TPSS predicts that Ti2Cr [Cmcm, no. 63] (+2.4% uniaxial strain along [010]) has a density of states within about 0.2 eV of the Fermi level of 1.490 states/eV per atom.